DFT results

At the r2SCAN+rVV10 level, the band of the S-H stretch of SH bonded to Hf (one mode per cell) at the reacting site after the step O-Hf(OMe)3* + H2S → O-Hf(OMe)2(SH)* + MeOH (earlier: Hf(OMe)4 monomer binds at O-H and loses OMe as MeOH) on low-cristobalite SiO2(101) (single-silanol coverage: 4.9 nm⁻²) (in-plane cell area of 1.6 nm²) (remark: such values missed their lab check in r2SCAN+rVV10; the product may have lower forms) shows a harmonic frequency of 2688 cm⁻¹, an anharmonic vibrational frequency in the Morse approximation of 2584 cm⁻¹ and a harmonic frequency ω of the deuterated analog (D for H) of 1930 cm⁻¹.